Computed values

Q: What does PBE give for Hg4MgSeTe4 (I-4) (-1.5% uniaxial strain along [110])?
A: The energy difference ΔE with respect to the unstrained lattice is 0.631 meV per atom and the uniaxial stress (tension positive) is -0.392 GPa.

Task: estimate the SevenNet-l3i5 (machine-learned potential) result for CuGaAl (Fmmm) (-1.5% biaxial strain in the (001) plane) (remark: doubtful: it relaxed to a cell whose proportions differ from the given one's by over 8%).
Answer: energy difference ΔE with respect to the unstrained lattice 2.562 meV per atom and avg. in-plane stress (+ = tension) -1.850 GPa

Task: estimate the Stillinger-Weber (force field) result for Cd₄Zn₂Se₃Te₃ (Cm, no. 8) (-3.6% uniaxial strain along [010], other dimensions held).
Answer: energy difference ΔE with respect to the unstrained lattice 9.914 meV per atom and uniaxial stress (tension positive) -3.228 GPa

Task: estimate the PBE result for Zr₃N₂O₃ (Cmc2₁, no. 36) (-2.25% biaxial strain in the (001) plane, other dimensions held).
Answer: energy difference ΔE with respect to the unstrained lattice 21.56 meV per atom and avg. in-plane stress (+ = tension) -10.70 GPa

Task: estimate the PET-OMat-S+D3(BJ) (machine-learned potential) result for MgZnO₂ (Cm, no. 8) (-1.5% biaxial strain in the (001) plane).
Answer: energy difference ΔE with respect to the unstrained lattice 3.108 meV per atom and avg. in-plane stress (+ = tension) -2.792 GPa

Task: estimate the PET-OMat-S (machine-learned potential) result for wurtzite GaN (P63mc) (+2% biaxial strain in the (0001) plane, other dimensions held).
Answer: energy difference ΔE with respect to the unstrained lattice 12.44 meV per atom and avg. in-plane stress (+ = tension) 7.948 GPa

Q: What does PBE give for Ag2Se (Fm-3m) (-2.4% biaxial strain in the (001) plane)?
A: The energy difference ΔE with respect to the unstrained lattice is 0.707 meV per atom and the avg. in-plane stress (+ = tension) is -0.227 GPa.

Task: estimate the PET-OMat-S (machine-learned potential) result for an isolated sheet of HfZrSeS₃O₂ (-1% biaxial strain in its plane).
Answer: energy difference ΔE with respect to the unstrained lattice 1.660 meV per atom and mean normal membrane stress (tension positive) -1.212 N/m

Q: What does LDA give for SnMoS4 (P-6m2) (-2% biaxial strain in the (0001) plane)?
A: The energy difference ΔE with respect to the unstrained lattice is 12.71 meV per atom and the avg. in-plane stress (+ = tension) is -5.487 GPa.

Q: What does GFN1-xTB (tight binding) give for GaAl₂As₃ (P3m1, no. 156) (+2% biaxial strain in the (11-20) plane, other dimensions held)?
A: The energy difference ΔE with respect to the unstrained lattice is 7.852 meV per atom and the avg. in-plane stress (+ = tension) is 2.651 GPa.

Task: estimate the PBEsol result for In2GaAlO6 (P-6m2) (+0.5% biaxial strain in the (0001) plane).
Answer: energy difference ΔE with respect to the unstrained lattice 0.580 meV per atom and avg. in-plane stress (+ = tension) 1.437 GPa

Q: What does SevenNet-0 (machine-learned potential) give for a sheet of PbGeCTe (-2% biaxial strain in its plane)?
A: The energy difference ΔE with respect to the unstrained lattice is 10.21 meV per atom and the mean normal membrane stress (tension positive) is -3.462 N/m.

Task: estimate the PET-OMAD-S+D3(BJ) (machine-learned potential) result for Hg₂ZnTe₃ (Imm2, no. 44) (+0.75% biaxial strain in the (010) plane).
Answer: energy difference ΔE with respect to the unstrained lattice 0.779 meV per atom and avg. in-plane stress (+ = tension) 0.533 GPa

Q: What does PBEsol give for In₃GaP₃As (R3m, no. 160) (+1% biaxial strain in the (0001) plane)?
A: The energy difference ΔE with respect to the unstrained lattice is 1.979 meV per atom and the avg. in-plane stress (+ = tension) is 1.308 GPa.

Q: What does PET-OMat-S (machine-learned potential) give for HfZr₃Au₆In₆ (I4̄2m, no. 121) (-0.8% biaxial strain in the (001) plane)?
A: The energy difference ΔE with respect to the unstrained lattice is 0.776 meV per atom and the avg. in-plane stress (+ = tension) is -0.819 GPa.

Q: What does GFN1-xTB (tight binding) give for WMoS3Se (P3m1) (-0.8% biaxial strain in the (0001) plane) (remark: doubtful: it relaxed to a cell whose proportions differ from the given one's by over 8%)?
A: The energy difference ΔE with respect to the unstrained lattice is 1.463 meV per atom and the avg. in-plane stress (+ = tension) is -1.663 GPa.

Q: What does CHGNet 0.3.0 (machine-learned potential) give for La₄B₂N₅ (C2/m, no. 12) (+1.6% uniaxial strain along [100], other dimensions held)?
A: The energy difference ΔE with respect to the unstrained lattice is 1.407 meV per atom and the uniaxial stress (tension positive) is 1.844 GPa.

Task: estimate the r2SCAN result for SrMg3 (P63/mmc) (+1.5% biaxial strain in the (0001) plane) (remark: doubtful).
Answer: energy difference ΔE with respect to the unstrained lattice 1.360 meV per atom

Task: estimate the GFN1-xTB (tight binding) result for Si₄GeSn₃ (Cmm2, no. 35) (-0.8% biaxial strain in the (001) plane).
Answer: energy difference ΔE with respect to the unstrained lattice -16.44 meV per atom and avg. in-plane stress (+ = tension) 1.459 GPa

Q: What does PBE+D3(BJ) give for AgLiS (Cmcm, no. 63) (+2% biaxial strain in the (010) plane)?
A: The energy difference ΔE with respect to the unstrained lattice is 1.754 meV per atom and the avg. in-plane stress (+ = tension) is 0.822 GPa.

Task: estimate the MACE-MPA-0 (machine-learned potential) result for BaSrHf₂O₆ (Cmmm, no. 65) (+1.5% uniaxial strain along [100], other dimensions held).
Answer: energy difference ΔE with respect to the unstrained lattice 2.524 meV per atom and uniaxial stress (tension positive) 3.502 GPa

Q: What does vdW-DF2 give for GeSiO₄ (Cmmm, no. 65) (+2.4% biaxial strain in the (001) plane, other dimensions held)?
A: The energy difference ΔE with respect to the unstrained lattice is 11.55 meV per atom and the avg. in-plane stress (+ = tension) is 7.616 GPa.

Q: What does PET-OMat-S (machine-learned potential) give for an isolated sheet of GeBi₂S₂Te₂ (+1.6% uniaxial strain in its plane, at right angles to a shortest lattice vector)?
A: The energy difference ΔE with respect to the unstrained lattice is 0.769 meV per atom and the uniaxial stress (tension positive) is 0.694 N/m.

Q: What does PET-OMAD-S (machine-learned potential) give for a sheet of WTe2 (+3% uniaxial strain along a shortest lattice vector, other dimensions held)?
A: The energy difference ΔE with respect to the unstrained lattice is 8.612 meV per atom and the uniaxial stress (tension positive) is 2.512 N/m.

Q: What does PET-OMat-S (machine-learned potential) give for HfTaNb₂N₄ (C2/m, no. 12) (+1% uniaxial strain along [100])?
A: The energy difference ΔE with respect to the unstrained lattice is 0.757 meV per atom and the uniaxial stress (tension positive) is 2.163 GPa.

Task: estimate the LDA result for Cd₂Sn₂SSe₃ (R3m, no. 160) (-1% biaxial strain in the (10-10) plane).
Answer: energy difference ΔE with respect to the unstrained lattice 1.379 meV per atom and avg. in-plane stress (+ = tension) -0.911 GPa

Task: estimate the PBE result for Ag₃Cu₃Sn₂ (Pmm2, no. 25) (+1.5% biaxial strain in the (100) plane, other dimensions held) (remark: doubtful).
Answer: energy difference ΔE with respect to the unstrained lattice 4.051 meV per atom

Task: estimate the PET-OMat-S (machine-learned potential) result for Li6CoMnN4 (I222) (+0.75% biaxial strain in the (001) plane).
Answer: energy difference ΔE with respect to the unstrained lattice 0.785 meV per atom and avg. in-plane stress (+ = tension) 1.857 GPa

Q: What does PET-OMat-S+D3(BJ) (machine-learned potential) give for Sr2HfTiO6 (Amm2) (+3% biaxial strain in the (001) plane, other dimensions held)?
A: The energy difference ΔE with respect to the unstrained lattice is 25.66 meV per atom and the avg. in-plane stress (+ = tension) is 9.650 GPa.

Task: estimate the LDA result for Te-I (+2.4% biaxial strain in the (0001) plane).
Answer: energy difference ΔE with respect to the unstrained lattice 3.922 meV per atom and avg. in-plane stress (+ = tension) 0.973 GPa

Task: estimate the PET-MAD-S 1.6 (machine-learned potential) result for zinc-blende SnC (F-43m) (+0.8% uniaxial strain along [110]).
Answer: energy difference ΔE with respect to the unstrained lattice 0.666 meV per atom and uniaxial stress (tension positive) 1.681 GPa

Q: What does PET-MAD-S 1.6 (machine-learned potential) give for Ge₅SiC₂ (R3m, no. 160) (-1% biaxial strain in the (0001) plane)?
A: The energy difference ΔE with respect to the unstrained lattice is -1.979 meV per atom and the avg. in-plane stress (+ = tension) is -2.073 GPa.